Computed values

amorphous Ta2O5 with 4.7 OH/nm², reaction O-H* + MoO2Cl2 → O-MoOCl2(OH)* at a full inhibitor layer of acetic acid (bound by AcOH + OH* → C2H3O2* + H2O; 3.9 per nm²), less one molecule per cell,, in-plane cell area 1.27 nm² by HSE06-D3(BJ)//r2SCAN+rVV10 (remark: not checked against measurements; one patch of a glass that a learned potential made; other bonds change too; the slab has a lower form) -> reaction energy from the separated reactants to the adsorbed products -1.18 eV
second transition state in the aqueous oxidation of the Si-Si bond of Si(SiH3)F2-SiH3 (a cluster model of silicon) by H2O2 with F⁻, 3 further explicit waters, etchant at 1 mol/L, its parts already together, multistep oxidation; at this point: Si-O forms, Si-Si breaks, O-O breaks and 3 H transfers by ωB97M-V/SMD//B3LYP-D4 -> Wiberg bond order between the central Si and the leaving Si 0.65, partial charge on the central Si from IAO population analysis 1.35 e, partial charge on the leaving silicon from intrinsic atomic orbital analysis 0.24 e
near-interface H interstitial in the m-ZrO2(001)/a-SiO2 stack, m-ZrO2 side, d = 4.7 Å from interface 1, q = +1: bonded to 1 O, q = -1: bonded to 3 Zr by HSE06 (remark: one site in one model; this method missed its lab check) -> thermodynamic transition level ε(+1/-1) referenced to the valence band maximum of monoclinic ZrO2 3.98 eV, E_C(m-ZrO2) − E(+1/-1) 1.23 eV, (+1/-1) charge transition level above the VBM of amorphous SiO2 4.53 eV, E_CBM(a-SiO2) − ε(+1/-1) 2.94 eV
the gas-phase dissociative ionization e⁻ + SrMe2 → SrMe + CH3⁺ + 2 e⁻ by PBE0-D3(BJ)//ωB97X-D3(BJ) (remark: not checked against measurements) -> thermochemical threshold at 0 K 11.87 eV
alpha-quartz SiO2 [P3221], B on Si's site next to interstitial Cu, charge +1, C1 symmetry, local vibrational mode: the 2nd highest of 3, mostly of atoms other than the defect's B, in a phonon gap by r2SCAN -> squared amplitude of the normalised mass-weighted eigenvector on one O atom at a distance of 1.54 Å from the defect B 0.23, squared amplitude of the normalised mass-weighted eigenvector on one O atom at a distance of 1.59 Å from the defect B 0.12, squared amplitude of the normalised mass-weighted eigenvector on one O atom at a distance of 1.39 Å from the defect B 0.12, squared amplitude of the normalised mass-weighted eigenvector on a nearby Si atom (highest value among 3 such atoms) 0.09, fraction of the mode's kinetic energy on a nearby Si atom (2nd largest contribution among 3 such atoms) 0.07, squared amplitude of the normalized mass-weighted eigenvector on a nearby Si atom (3rd largest value among 3 such atoms) 0.06
the reaction MoO(NH3)Cl2* → MoO(HCl)(NH2)Cl* on Mo/N-terminated β-Mo2N(001) by rev-vdW-DF2 (remark: this method missed its lab check; only an estimate, as no saddle converged) -> reaction barrier measured from the adsorbed reactant 1.96 eV
reaction SnHBr3(g) → SnHBr2(g) + Br(g) by B2GP-PLYP-D3(BJ)//ωB97X-D3(BJ) (remark: not checked against measurements) -> bond dissociation energy D_0 3.14 eV
gas-phase dissociation GaMe3(NHMe2) → GaMe2(NHMe2) + CH3 by r2SCAN-D4//ωB97X-D3(BJ) (remark: not checked against measurements) -> bond dissociation energy D_0 3.09 eV
Ru(0001) clean surface, reaction SiMe3* → SiMe2* + Me* (further dissociation; following SiMe3(NMe2) → SiMe3* + NMe2*; the grafted Si is bonded to three Ru of the surface), in-plane supercell area 1.01 nm² by r2SCAN+rVV10 -> zero-point correction to the activation barrier -0.01 eV, difference in zero-point energy between products and reactants (products minus reactants) -0.02 eV
(001)-cut slab of θ-Al2O3 (C2/m) with 6 cationic layers and vacuum on both sides, indexed with a = 11.8 Å, b = 2.9 Å, c = 5.6 Å, (2×1) slab, each surface with 2 adsorbed HCl per 34 Å² by r2SCAN on r2SCAN+rVV10 geometries (remark: not checked against measurements; sensitive to the arrangement of H) -> absolute electrostatic potential energy difference between the vacuum regions on either side of the slab 0.00 eV
LiTaO3 [R3c, No. 161], LiNbO3 structure, strained along the (11-20) normal, in-plane lattice vectors fixed by r2SCAN -> lowest phonon frequency at 7.5% tensile strain (small-supercell wavevectors, translational modes excluded, negative if imaginary) 2.70 THz
amorphous InGaZnO4 of low density (4.75 g/cm³), O atom (bonded to 1 In, 1 Ga and 1 Zn at 1.82 to 2.13 Å) (the higher in coupling of 2 such), defect-free, quenched sample 2 by HSE06 on r2SCAN geometries (remark: such values missed their lab check; a learned potential made the glass) -> ¹⁷O quadrupolar coupling constant C_Q 5.60 MHz
a-InZnO (In:Zn = 1:1), In atom (bonded to 6 O; 2.76 Å from the defect) at interstitial H (charge -1; as H on metal; nearest metals Zn at 1.6 Å, In at 1.9 Å, Zn at 2.4 Å, Zn at 2.7 Å and In at 2.8 Å) by HSE06 on r2SCAN geometries (remark: such values missed their lab check, which had only other elements; a learned potential made the glass; usually not the lowest form at this charge) -> ¹¹⁵In NMR quadrupolar coupling parameter C_Q -218 MHz
the aqueous reaction HF + Sn(OH)3(NHSn(OH)3) → Sn(OH)3(NH2) + SnF(OH)3, undissociated molecules at 1 mol/L in pure water, no explicit solvent by PBE0-D3(BJ)/SMD//B3LYP-D4 (remark: checked against only a few measurements; the continuum hydrates HF too weakly) -> ΔG of reaction (25 °C) -40.6 kJ mol⁻¹
PhEt adsorbed on Mo(111), PhEt: ethylbenzene by r2SCAN+rVV10//rev-vdW-DF2 (remark: the same calculation in rev-vdW-DF2 missed its lab check on binding energies) -> adsorption Gibbs free energy ΔG_ads(T, p) at T = 200 °C and p = 10 Pa, harmonic approximation -1.11 eV, adsorption Gibbs free energy ΔG_ads(T, p) at T = 300 °C and p = 10 Pa, harmonic approximation -0.81 eV, adsorption Gibbs free energy ΔG_ads(T, p) at T = 400 °C and p = 10 Pa, harmonic approximation -0.52 eV
GaN(0001) with co-adsorbed H on surrounding sites, reaction NH3(g) + CH3* → NH2* + CH4(g) (exchange with a surface group; the molecule's H atom bonds to the surface group's C atom, and the rest of the molecule stays on the surface) at a surface Sc atom next to Ga, H-covered to 0.75 monolayer, next to an H-covered Ga, 1.05 nm² periodic surface cell by transition-state theory on RPBE//r2SCAN+rVV10 (remark: not checked against measurements) -> base-10 logarithm of the rate constant (s⁻¹) at 700 °C, with the adsorbed state as the initial state 10.8, base-10 logarithm of the rate constant (s⁻¹) at 900 °C, with the adsorbed state as the initial state 11.1, base-10 logarithm of the rate constant (s⁻¹) at 1100 °C, with the adsorbed state as the initial state 11.3